First-principles data

Formula & Space group & Method & Electronic density of states near the Fermi level (within about 0.2 eV) [states/eV per atom] \\
\hline
TiVSi & P4/nmm & r2SCAN+rVV10 & 0.510 \\